Simulation summary

an O vacancy with added S near the interface of amorphous Al2O3 on amorphous InGaZnO4, 2.4 Å into the amorphous InGaZnO4 from interface 1 | HSE06 (remark: one site in one model; the glass itself may hold the carrier; includes a wider rearrangement of the stack; this method missed its lab check) | transition level above valence band of amorphous InGaZnO4 (+4/0): 1.79 eV | transition level above valence band of amorphous InGaZnO4 (+2/0): 1.76 eV